First-principles data

HSE predicts that the (110) surface of SrSn2Te3 [Pmc21] (8.0 Å film) has an ionization potential of 4.69 eV.
GGA-PBEsol predicts that AlGaNP(11-20) [P3m1] (slab thickness = 7.0 Å) has an ionization potential of 5.35 eV.
HSE gives In5PAs4(100) [Imm2] (slab thickness = 6.4 Å) an ionization potential of 5.37 eV.
HSE06+D3(BJ) gives a nanosheet of NiPtS4 [P2/m] (2L) an ionization potential of 6.10 eV.
r²SCAN predicts that NaO2Cl(100) [C2/c] (slab thickness = 11.6 Å) has an ionization potential of 5.51 eV.
When MoTe2 (P63/mmc) is measured, the ionisation energy is 4.9 eV ((0001) face, photoemission). HISS+SOC gives a nanosheet of MoTe2 [P-6m2] (1L) an ionization potential of 5.05 eV.
HSE predicts that the (010) surface of CdSnZnO3 [P21/m] (6.6 Å film) has an ionization potential of 5.42 eV.
TASK gives Mg3N2(10-10) [P63/mmc] (slab thickness = 12.0 Å) an ionization potential of 2.79 eV.
r2SCAN+D3(BJ) predicts that In2CuAgSe4(100) [I-42m] (slab thickness = 5.9 Å) has an ionization potential of 5.57 eV.
TM gives BiAuMgTe3(010) [P21/m] (slab thickness = 8.8 Å) an ionization potential of 5.20 eV.
HSE predicts that AuYO(100) [P4/nmm] (slab thickness = 5.7 Å) has an ionization potential of 3.70 eV.
r²SCAN predicts that AuSr2N(010) [P21/m] (slab thickness = 7.8 Å) has an ionization potential of 2.89 eV.
r²SCAN gives the (100) surface of ScInCrF6 [C2] (5.8 Å film) an ionization potential of 4.68 eV.
r2SCAN+D3(BJ) predicts that a nanosheet of CdBr2 [R-3m] (3L) has an ionization potential of 7.58 eV.
r²SCAN predicts that Mn2CrSrF8(100) [Cmmm] (slab thickness = 10.5 Å) (remark: not the ground state) has an ionization potential of 3.80 eV.
GGA-PBEsol gives Ga4SiO8(001) [C2/m] (slab thickness = 7.5 Å) an ionization potential of 6.72 eV.
MS1 predicts that the (100) surface of CdSn4Te5 [I4/m] (9.8 Å film) has an ionization potential of 4.09 eV.
DFT-LDA gives Sr3AsSb(100) [Pmmn] (slab thickness = 9.5 Å) an ionization potential of 2.68 eV.
PBE0@PBE gives a nanosheet of Ga2SeS [R3m] (1L) (remark: doubtful) an ionization potential of 6.73 eV.
r2SCAN+rVV10 predicts that Ca2AsH(001) [P4/nmm] (slab thickness = 8.1 Å) has an ionization potential of 3.18 eV.
DFT-LDA gives the (11-20) surface of BaTaRhO6 [P312] (5.3 Å film) an ionization potential of 5.81 eV.
HISS gives the (11-20) surface of SrVZnF6 [P312] (8.1 Å film) an ionization potential of 5.82 eV.
DFT-LDA predicts that Ga4BP5(11-20) [R3m] (slab thickness = 3.7 Å) has an ionization potential of 5.64 eV.
rev-vdW-DF2 gives a sheet of Mg2Al2Se5 [P-3m1] (1 layer) an ionization potential of 5.11 eV.